Computed values

1. Ba2Zn7Cd [P-4m2]: r²SCAN (remark: doubtful) c-axis length 11.07 angstrom
2. Pd7Cu [I4/mmm], on the lattice of Ag7Cu: GGA-PBEsol computed electronic band gap 0.00 eV
3. TiNbC2 [P4/mmm]: LDA cell volume per atom 10.4 Å³ per atom
4. C12H10CuN12 [#2], +1.5% biaxial (001) strain at constant perpendicular cell length: r2SCAN+D3(BJ) max. atomic spin moment m_s 0.679 Bohr magnetons, ΔE vs. the undeformed cell 0.504 meV per atom, mean biaxial stress (tension positive) 0.510 GPa